Computed values

| Formula | Space group | Method | Result |
|---|---|---|---|
| triclinic C14H18BrNO3S | No. 2 | r2SCAN+rVV10 | V_zz at the N nucleus -13.3 ×10²¹ V/m²; quadrupole asymmetry parameter for nitrogen 0.66; absolute value of the nuclear quadrupole coupling constant of nitrogen 6.56 MHz; N NQR frequency ν_NQR (highest line) 6.01 MHz; V_zz at the S nucleus 4.23 ×10²¹ V/m²; quadrupole asymmetry parameter for sulfur 0.08 |
| cubic V6InSi | No. 200 | DFT-r2SCAN | V_zz at the V nucleus 2.36 ×10²¹ V/m²; quadrupole asymmetry parameter for vanadium 0.44; absolute value of the nuclear quadrupole coupling constant of vanadium 2.97 MHz; V NQR frequency ν_NQR (highest line) 0.624 MHz; V_zz at the In nucleus 0.71 ×10²¹ V/m²; quadrupole asymmetry parameter for indium 0.23 |
| monoclinic ordered Cs0.5Na0.5TlI2 | No. 10 | r2SCAN+rVV10 | V_zz at the Cs nucleus -3.09 ×10²¹ V/m²; quadrupole asymmetry parameter for cesium 0.34; absolute value of the nuclear quadrupole coupling constant of cesium 0.256 MHz; Cs NQR frequency ν_NQR (highest line) 0.054 MHz; V_zz at the Na nucleus -0.127 ×10²¹ V/m²; quadrupole asymmetry parameter for sodium 0.80 |
| orthorhombic SrAg2ZnIn | No. 44 | DFT-r2SCAN | V_zz at the Sr nucleus -1.53 ×10²¹ V/m²; quadrupole asymmetry parameter for strontium 0.82; absolute value of the nuclear quadrupole coupling constant of strontium 11.3 MHz; Sr NQR frequency ν_NQR (highest line) 1.78 MHz; V_zz at the Zn nucleus 2.43 ×10²¹ V/m²; quadrupole asymmetry parameter for zinc 0.47 |
| monoclinic C12H17NO4S | No. 4 | r2SCAN+rVV10 | V_zz at the N nucleus 2.30 ×10²¹ V/m²; quadrupole asymmetry parameter for nitrogen 0.76; absolute value of the nuclear quadrupole coupling constant of nitrogen 1.14 MHz; N NQR frequency ν_NQR (highest line) 1.07 MHz; V_zz at the S nucleus -23.1 ×10²¹ V/m²; quadrupole asymmetry parameter for sulfur 0.73 |
| orthorhombic KSb(NO3)F3 | No. 61 | DFT-r2SCAN | V_zz at the K nucleus 0.79 ×10²¹ V/m²; quadrupole asymmetry parameter for potassium 0.99; absolute value of the nuclear quadrupole coupling constant of potassium 1.15 MHz; K NQR frequency ν_NQR (highest line) 0.662 MHz; V_zz at the Sb nucleus -34.7 ×10²¹ V/m²; quadrupole asymmetry parameter for antimony 0.02 |
| Rb2Np3O8(TeO3)2 | P-1 | r2SCAN+U | V_zz at the Rb nucleus 2.06 ×10²¹ V/m²; quadrupole asymmetry parameter for rubidium 0.46; absolute value of the nuclear quadrupole coupling constant of rubidium 6.64 MHz; Rb NQR frequency ν_NQR (highest line) 3.43 MHz; V_zz at the Te nucleus -47.0 ×10²¹ V/m²; quadrupole asymmetry parameter for tellurium 0.22 |
| orthorhombic ordered ZnSn0.5Si0.5N2 | No. 31 | DFT-r2SCAN | V_zz at the Zn nucleus -2.18 ×10²¹ V/m²; quadrupole asymmetry parameter for zinc 0.89; absolute value of the nuclear quadrupole coupling constant of zinc 6.44 MHz; Zn NQR frequency ν_NQR (highest line) 1.73 MHz; V_zz at the Sn nucleus 5.39 ×10²¹ V/m²; quadrupole asymmetry parameter for tin 0.22 |
| monoclinic Y6Au2Se | No. 14 | DFT-r2SCAN | V_zz at the Se nucleus -2.11 ×10²¹ V/m²; quadrupole asymmetry parameter for selenium 0.86 |
| CaRh2Sn2 | I4/mmm | DFT-r2SCAN | V_zz at the Sn nucleus 6.84 ×10²¹ V/m²; quadrupole asymmetry parameter for tin 0.00 |
| monoclinic BaCaFeF7 | No. 14 | r2SCAN+U | V_zz at the Ba nucleus 6.63 ×10²¹ V/m²; quadrupole asymmetry parameter for barium 0.48; absolute value of the nuclear quadrupole coupling constant of barium 37.9 MHz; Ba NQR frequency ν_NQR (highest line) 19.6 MHz; V_zz at the Ca nucleus 2.51 ×10²¹ V/m²; quadrupole asymmetry parameter for calcium 0.43 |
| orthorhombic Fe2SiP | No. 26 | DFT-r2SCAN | V_zz at the Si nucleus -3.44 ×10²¹ V/m²; quadrupole asymmetry parameter for silicon 0.12; V_zz at the P nucleus -4.37 ×10²¹ V/m²; quadrupole asymmetry parameter for phosphorus 0.13 |
| monoclinic SrGa2I8 | No. 12 | r2SCAN+rVV10 | V_zz at the Sr nucleus 1.78 ×10²¹ V/m²; quadrupole asymmetry parameter for strontium 0.74; absolute value of the nuclear quadrupole coupling constant of strontium 13.2 MHz; Sr NQR frequency ν_NQR (highest line) 2.09 MHz; V_zz at the Ga nucleus -2.70 ×10²¹ V/m²; quadrupole asymmetry parameter for gallium 0.15 |
| Na3Y2MnSe6 | C2/m | DFT-r2SCAN | V_zz at the Y nucleus -2.26 ×10²¹ V/m²; quadrupole asymmetry parameter for yttrium 0.58; V_zz at the Mn nucleus 2.37 ×10²¹ V/m²; quadrupole asymmetry parameter for manganese 0.16; absolute value of the nuclear quadrupole coupling constant of manganese 18.9 MHz; Mn NQR frequency ν_NQR (highest line) 5.64 MHz |
| tetragonal Ti2NbZn3 | No. 123 | DFT-r2SCAN | V_zz at the Ti nucleus 1.76 ×10²¹ V/m²; quadrupole asymmetry parameter for titanium 0.00; absolute value of the nuclear quadrupole coupling constant of titanium 10.5 MHz; Ti NQR frequency ν_NQR (highest line) 2.25 MHz; V_zz at the Nb nucleus 7.17 ×10²¹ V/m²; quadrupole asymmetry parameter for niobium 0.00 |
| LaNiPtGa2 | P4/nmm | DFT-r2SCAN | V_zz at the La nucleus 4.18 ×10²¹ V/m²; quadrupole asymmetry parameter for lanthanum 0.00; absolute value of the nuclear quadrupole coupling constant of lanthanum 20.8 MHz; La NQR frequency ν_NQR (highest line) 4.47 MHz; V_zz at the Ni nucleus 3.78 ×10²¹ V/m²; quadrupole asymmetry parameter for nickel 0.00 |
| rhombohedral Ac2SnI2 | No. 166 | r2SCAN+rVV10 | V_zz at the Ac nucleus 4.27 ×10²¹ V/m²; quadrupole asymmetry parameter for actinium 0.00; V_zz at the Sn nucleus 0.45 ×10²¹ V/m²; quadrupole asymmetry parameter for tin 0.00; V_zz at the I nucleus -3.32 ×10²¹ V/m²; quadrupole asymmetry parameter for iodine 0.00 |
| tetragonal Fr5AgCl4 | No. 139 | r2SCAN+rVV10 | V_zz at the Ag nucleus 0.39 ×10²¹ V/m²; quadrupole asymmetry parameter for silver 0.00 |
| monoclinic SrTa4S8 | No. 12 | DFT-r2SCAN | V_zz at the Sr nucleus -8.85 ×10²¹ V/m²; quadrupole asymmetry parameter for strontium 0.35; absolute value of the nuclear quadrupole coupling constant of strontium 65.2 MHz; Sr NQR frequency ν_NQR (highest line) 10.8 MHz |
| tetragonal LaCu4Zn2 | No. 139 | DFT-r2SCAN | V_zz at the La nucleus -8.13 ×10²¹ V/m²; quadrupole asymmetry parameter for lanthanum 0.00; absolute value of the nuclear quadrupole coupling constant of lanthanum 40.5 MHz; La NQR frequency ν_NQR (highest line) 8.68 MHz; V_zz at the Cu nucleus 2.77 ×10²¹ V/m²; quadrupole asymmetry parameter for copper 0.54 |
| hexagonal Zr4InBiN2 | No. 187 | DFT-r2SCAN | V_zz at the In nucleus -26.7 ×10²¹ V/m²; quadrupole asymmetry parameter for indium 0.00; absolute value of the nuclear quadrupole coupling constant of indium 499 MHz; In NQR frequency ν_NQR (highest line) 83.1 MHz; V_zz at the Bi nucleus -38.3 ×10²¹ V/m²; quadrupole asymmetry parameter for bismuth 0.00 |
| monoclinic LiPaBr5 | No. 15 | r2SCAN+rVV10 | V_zz at the Li nucleus -0.041 ×10²¹ V/m²; quadrupole asymmetry parameter for lithium 0.24; absolute value of the nuclear quadrupole coupling constant of lithium 0.040 MHz; Li NQR frequency ν_NQR (highest line) 0.020 MHz |
| monoclinic Na7Al2Sb5 | No. 11 | r2SCAN+rVV10 | V_zz at the Al nucleus -0.47 ×10²¹ V/m²; quadrupole asymmetry parameter for aluminum 0.79; absolute value of the nuclear quadrupole coupling constant of aluminum 1.67 MHz; Al NQR frequency ν_NQR (highest line) 0.457 MHz |
| CaAg2CrF8 | P2/m | r2SCAN+U | V_zz at the Cr nucleus -0.77 ×10²¹ V/m²; quadrupole asymmetry parameter for chromium 0.94; absolute value of the nuclear quadrupole coupling constant of chromium 2.77 MHz; Cr NQR frequency ν_NQR (highest line) 1.58 MHz |